Computed values

bare (100)-oriented MgO surface, ordered monolayer of the thiol C10H5F17S (R-SH → RS* + H*, R = 1H,1H,2H,2H-perfluorodecyl, H* on a surface anion), Γ = 3.25 molecules nm⁻², 2/cell
functional: rev-vdW-DF2
remark: protons moved, so the layer isn't quite the equation's product
number of gauche bonds in the tails: 0 per cell
mean number of bonds to the surface: 1 per molecule
mean bond length from the molecule's S to the surface's Mg: 2.70 Å

bare CoSi2(111), ending in a Si-Co-Si trilayer, ordered monolayer of the amine C8H19N (R-NH2 → RNH2*, R = octyl), Γ = 3.28 molecules nm⁻², 2/cell
functional: rev-vdW-DF2
number of gauche bonds in the tails: 0 per cell
mean number of bonds to the surface: 1 per molecule
mean bond length from the molecule's N to the surface's Si: 2.02 Å

bare (10-10)-oriented GaN surface, ordered monolayer of the amine C18H39N (R-NH2 → RNH2*, R = octadecyl), Γ = 2.43 molecules nm⁻², 2/cell
functional: rev-vdW-DF2
remark: protons moved, so the layer isn't quite the equation's product
number of gauche bonds in the tails: 0 per cell
mean number of bonds to the surface: 1 per molecule
mean bond length from the molecule's N to the surface's Ga: 1.88 Å

unmodified silver (111), ordered monolayer of the carboxylic acid C12H22O2 (R-COOH → RCOO* + ½ H2, R = undec-10-enyl), Γ = 4.63 molecules nm⁻², 1/cell
functional: rev-vdW-DF2
number of gauche bonds in the tails: 0 per cell
mean number of bonds to the surface: 3 per molecule
mean bond length from the molecule's O to the surface's Ag: 2.34 Å

bare Co(0001), ordered monolayer of the thiol C18H38S (R-SH → RS* + ½ H2, R = octadecyl), 3.81 molecules per nm², 1 per cell
functional: rev-vdW-DF2
number of gauche bonds in the tails: 0 per cell
mean number of bonds to the surface: 3 per molecule
mean bond length from the molecule's S to the surface's Co: 2.24 Å

bare Au(111), ordered monolayer of the phosphonic acid C6H6F9O3P (R-PO(OH)2 → RPO3H* + ½ H2, R = 1H,1H,2H,2H-perfluorohexyl), 2.29 molecules per nm², 1 per cell
functional: rev-vdW-DF2
remark: without the herringbone reconstruction
number of gauche bonds in the tails: 0 per cell
mean number of bonds to the surface: 2 per molecule
mean bond length from the molecule's O to the surface's Au: 2.27 Å

unmodified aluminum (111), ordered monolayer of the phosphonic acid C4H11O3P (R-PO(OH)2 → RPO3H* + ½ H2, R = butyl), Γ = 3.63 molecules nm⁻², 1/cell
functional: rev-vdW-DF2
number of gauche bonds in the tails: 0 per cell
mean number of bonds to the surface: 2 per molecule
mean bond length from the molecule's O to the surface's Al: 1.94 Å

bare α-Al2O3(1-102), ordered monolayer of the sulfonic acid C4H10O3S (R-SO3H → RSO3* + H*, R = butyl, H* on a surface anion), 2.74 molecules per nm², 2 per cell
functional: rev-vdW-DF2
number of gauche bonds in the tails: 0 per cell
mean number of bonds to the surface: 2 per molecule
mean bond length from the molecule's O to the surface's Al: 1.91 Å